First-principles data

Within DFT-PBE, Al2LuO6Y (No. 121) (remark: doubtful: it includes the strain energy of another functional's geometry) is found to have a heat of formation of -3.22 eV per atom.

MgZn5O6 (Cm) was studied in rigid-ion Morse (force field) (remark: without LO-TO splitting), where its highest phonon wavenumber at q = 0 (without LO–TO splitting) equals 669 cm-1.

Within DFT-PBEsol, ordered Cd0.75Zn0.25S0.5Se0.5 (No. 160) is found to have a theoretical band gap of 0.53 eV.

L10 GaMn (AFM stacking of FM (100) layers) was studied in DFT-PBEsol, where its volume per atom equals 12.9 A^3/atom.

Ag3LiO6Rh2 (No. 12) (under uniaxial strain of +4.5% in the [001] direction, other dimensions fixed) was studied in DFT-PBE (remark: doubtful), where its strain energy Es equals 18.64 meV/atom.

GaAlSeS (P3m1) was studied in optB88-vdW (remark: doubtful: it includes the strain energy of another functional's geometry), where its heat of formation equals -0.83 eV per atom.

Within DFT-r2SCAN, Al4SbPAs2 (Pm) (+1.5% uniaxial strain along [001]) is found to have a strain energy Es of 1.878 meV/atom and a σ_uniaxial (tensile > 0) of 1.685 GPa.

AlAsIn2Sb2 (No. 156) (at p = 6 GPa) was studied in DFT-PBE, where its lowest ω_opt(Γ) (< 0 if imaginary) equals 15.34 cm-1.